Computed values

interstitial H in amorphous Ga-Zn oxide (Ga:Zn = 1:1), charge -1, with H bonded to Zn at 1.57 Å, Zn at 1.99 Å, and 2.58 Å from the nearest O
functional: DFT (r2SCAN)
remark: a learned potential made the glass; this method's wavenumbers just missed their lab check
highest harmonic wavenumber of H: 1699 cm-1
Bader charge of H: -0.38 e

amorphous In-Ga-Zn oxide (In:Ga:Zn = 1:1:2), H atom (neighbours Zn at 1.69 Å (which has 4 O), Zn at 1.71 Å (3 O); nearest O at 2.67 and 2.69 Å) at an O vacancy holding two H (charge 0; as two H on metals; the missing O was bonded to 1 In and 3 Zn; nearest metals Zn at 1.8 Å, In at 2.1 Å, Zn at 2.1 Å, Zn at 2.6 Å and Zn at 3.5 Å)
functional: LAK on r2SCAN geometries
remark: such values missed their lab check, which had only other elements; a learned potential made the glass
quadrupole coupling C_Q of ²H: 0.071 MHz
field-gradient asymmetry η: 0.10